Computed values

Compound & Case & Method & Remark & Result \\
\hline
amorphous In-Ga-Zn oxide (In:Ga:Zn = 2:2:1) & O atom (bonded to 2 In, 1 Ga and 1 Zn; 3.49 Å from the defect) at interstitial H (charge +1; as a hydroxyl; nearest metals In at 2.3 Å, Ga at 2.6 Å, In at 2.6 Å, In at 2.7 Å and Ga at 2.9 Å) & r2SCAN & such values missed their lab check; a learned potential made the glass; the sign means little, as η is near 1 & C_Q(¹⁷O) 1.85 MHz; electric field gradient asymmetry parameter 0.93 \\
polar orthorhombic (Pca21) HfO2 with Ti on 6.25% of the cation sites & Hf30Ti2O64 SQS (one configuration), (001) film, in-plane strain -1% biaxial, single domain, long axis labelled 1, polarization axis labelled 3 with its sense taken from the fluorite parent & r2SCAN & not checked against measurements & piezoelectric stress constant e33 -1.09 C/m2; piezoelectric stress constant e31 -1.91 C/m2; piezoelectric stress constant e32 -1.68 C/m2; piezoelectric stress constant e15 -0.30 C/m2; piezoelectric stress constant e24 0.73 C/m2 \\
amorphous mixed oxide of indium, gallium and zinc in the atomic proportions 5:1:3 & metal atom (of those within 4 Å) whose 1s level changes most at interstitial H (charge +1) & LAK ΔSCF on r2SCAN geometries & not checked against measurements; a learned potential made the glass; some sites include a lasting rearrangement of the glass & 1-standard-deviation spread of the In 3d XPS chemical shift over the 8 sites at which that atom is indium 0.27 eV \\
reaction Ni(dmap)* → Ni(CH3N(CH3)CH2C(CH3)O)* + H* on Ni/Si-terminated NiSi(111) & dmap: 1-dimethylamino-2-propoxide & optB88-vdW//rev-vdW-DF2 & the same calculation in rev-vdW-DF2 missed its lab check; the barrier may be too low, as DFT didn't follow the whole path & E_a from the adsorbed reactant 1.85 eV \\
adsorbate-free Mo(110) paired with beta-Si3N4(0001) having 6.0 OH and 6.0 NH per square nanometre & initial uptake of MoCl5 after the inhibitor pyridine (100 Pa; a full layer wherever it stays), gas-phase precursor at a pressure of 10 Pa & transition-state theory on r2SCAN+rVV10 (no better than guessing on published processes) & this method missed its lab check on sticking probabilities; first steps on ideal surfaces, not a film's selectivity; the limits are for a further step that takes 1 s or no time; the slab has a lower form; this approach missed its lab check on selectivity; uptake on Mo(110) may be too high; uptake on hydroxylated Si3N4 may be too high & lower end of the estimated range of log10 of the Mo(110) versus hydroxylated Si3N4 uptake-rate ratio at 250 °C 0.0; lower end of the estimated range of log10 of the Mo(110) versus hydroxylated Si3N4 uptake-rate ratio at 550 °C 0.0; log₁₀ of uptake rate on Mo(110) over hydroxylated Si3N4 (upper limit, 250 °C) 4.8; log₁₀ of uptake rate on Mo(110) over hydroxylated Si3N4 (upper limit, 550 °C) 4.7 \\
gaseous WO3 & - & PBE0-D3(BJ) & - & W-O internuclear separation (center-ligand) 1.710 angstrom; intrinsic atomic orbital partial charge on the central tungsten 1.80 e; net atomic charge of the central tungsten atom by Bader partitioning 2.69 e \\
cyclo[CH(Si)CHCHCHCH] in the adsorbed state on the (210) facet of HfSi terminated by silicon (Miller indices for b < c < a) & - & rev-vdW-DF2 & this method missed its lab check & E_f [SiH4(g)/CH4(g)/H2(g) reference] 5.21 eV \\
dissociative electron ionisation of an isolated SnFBr molecule giving neutral SnF, Br⁺ and 2 outgoing electrons & - & r2SCAN-D4//ωB97X-D3(BJ) & not checked against measurements & thermochemical reaction threshold ΔE(0 K) 15.38 eV \\